Compound  Space group  System  Functional  Remark  Result
rhombohedral InSbSeTe2  R-3m  -  rev-vdW-DF2  doubtful: the gap is so narrow that the bands may be crossed or inverted  computed band gap 0.1 eV
orthorhombic F2NP  Cmc2_1  substitutional Sn impurity at the P site, 1 in 8  r2SCAN+D3(BJ)  -  a 8.493 Å; b 5.270 Å; cell parameter along the c axis 5.033 Å; average distance from the dopant site to its 4 nearest neighbors 1.953 Å; per-atom volume change ΔV/V0 4.886 %
tetragonal Ag2Si2Y  I4/mmm  neutral Si-on-Ag antisite, 25-atom cell  r2SCAN  -  average outward displacement of the defect's nearest neighbors -0.076 Å; maximum host-atom displacement 0.077 Å
orthorhombic AuY(100) surface  Cmcm  9.2 Å film  PBEsol  -  density of states within about 0.2 eV of the Fermi energy 0.660 states/eV per atom